formula; functional; result
cubic ZnSe (110)/SiO2 (100) (P4_12_12) junction; r2SCAN+rVV10; smallest cross-interface atomic separation 1.84 Å
monoclinic MoO2 (10-1)/trigonal SiO2 (10-10) junction; r2SCAN+rVV10; smallest cross-interface atomic separation 1.65 Å
α-Tl (0001)/hexagonal AlN (10-10) junction, fit 3; r2SCAN+rVV10; "smallest cross-interface atomic separation 2.49 Å; interface dipole Δ -0.642 eV"
hexagonal ZrB2 (10-11)/B1 MgO (100) junction; r2SCAN+rVV10; "smallest cross-interface atomic separation 2.37 Å; interface dipole Δ 1.56 eV"
P42/mnm CrO2(100) on P42/mnm TiO2(100); r2SCAN+rVV10; "smallest cross-interface atomic separation 1.92 Å; interface dipole Δ -0.762 eV"
Fm-3m Pd(100) on Pmc21 AlGaN2(010) [wurtzite (10-10)]; r2SCAN+rVV10; "smallest cross-interface atomic separation 2.06 Å; interface dipole Δ 0.191 eV"
face-centered cubic Au (100)/tetragonal Ba3In2O6 (001) junction; r2SCAN+rVV10; "smallest cross-interface atomic separation 2.47 Å; interface dipole Δ 2.22 eV"
hexagonal Ti (10-11)/post-perovskite CaPtO3 (110) junction; r2SCAN+rVV10; "smallest cross-interface atomic separation 1.84 Å; interface dipole Δ -1.27 eV"
face-centered cubic Pt (111)/tetragonal GeO2 (100) junction; r2SCAN+rVV10; "smallest cross-interface atomic separation 2.12 Å; interface dipole Δ -0.740 eV"
tetragonal TiSb2 (110)/hexagonal AlN (10-10) junction, fit 2; r2SCAN+rVV10; "smallest cross-interface atomic separation 2.01 Å; interface dipole Δ 1.08 eV"
hexagonal Cd (10-10)/orthorhombic SrHfO3 (010) junction; r2SCAN+rVV10; "smallest cross-interface atomic separation 2.35 Å; interface dipole Δ 1.18 eV"
hexagonal NbAu2 (10-10)/cubic ZnS (110) junction; r2SCAN+rVV10; "smallest cross-interface atomic separation 2.41 Å; interface dipole Δ -0.617 eV"
bct In (101)/tetragonal GeO2 (100) junction, fit 2; r2SCAN+rVV10; "smallest cross-interface atomic separation 2.48 Å; interface dipole Δ -1.53 eV"
hexagonal Nb5N6 (10-10)/cubic SrSe (100) junction, fit 2; r2SCAN+rVV10; "smallest cross-interface atomic separation 2.59 Å; interface dipole Δ 1.29 eV"
fcc Cu (110)/cubic ScNiSb (110) junction; r2SCAN+rVV10; "smallest cross-interface atomic separation 2.49 Å; interface dipole Δ 0.578 eV"
P42/mnm MgF2(110) on P3221 SiO2(10-10), fit 2; r2SCAN+rVV10; smallest cross-interface atomic separation 1.61 Å